Q: What does HSE give for interstitial W in C (Fd-3m) (neutral) (remark: from a small supercell, whose images affect the defect strongly)?
A: The on-site force constant of W along the softest direction is 67.5 eV/Å², the on-site IFC of W (intermediate axis) is 77.6 eV/Å² and the on-site force constant of W along the stiffest direction is 88.8 eV/Å².

Q: What does HSE give for the point defect Feᵢ in low quartz (silicon dioxide) (charge +1, spin 3/2, about C2 symmetry, nucleus: Si with 4 O at 1.59 to 1.65 Å, 2.73 Å from the atom with the most spin) (remark: the isotropic part lacks core polarization)?
A: The ²⁹Si isotropic hyperfine coupling constant is 1.68 MHz and the anisotropic HF interaction constant b for ²⁹Si (defined by A∥ = a + 2b) is -0.73 MHz.

Task: estimate the r²SCAN+rVV10 on rescaled rev-vdW-DF2 geometries result for Si-terminated tetragonal MoSi₂(112) with one Mo atom 3.1 Å below the surface replaced by Sn (remark: the same calculation in rev-vdW-DF2 missed its lab check on pure metals; metastable, as a structure with a displaced host atom lies lower).
Answer: E_sub (Sn replacing Mo, solid α-Sn and solid Mo references) 4.70 eV and segregation energy relative to the equivalent site 5.0 Å below the surface (negative if this site is favored) -0.73 eV

Task: estimate the r²SCAN result for a Ga atom (bonded to 5 O; to 6 O without the defect; 3.67 Å from the defect) at an O vacancy holding two H (charge 0; as two H on metals; the missing O was bonded to 3 In and 1 Zn; nearest metals In at 1.9 Å, In at 2.5 Å, In at 2.5 Å, Zn at 2.6 Å and In at 3.6 Å) in a-In–Ga–Zn–O with cation ratio In:Ga:Zn = 5:1:3 (remark: not checked against measurements; a learned potential made the glass; with the core hole its sign may differ).
Answer: Ga 1s binding energy shift without final-state effects, relative to the Ga average in the defect-free film -0.28 eV and Ga 1s BE shift (initial state only, same atom, defective minus pristine) -0.12 eV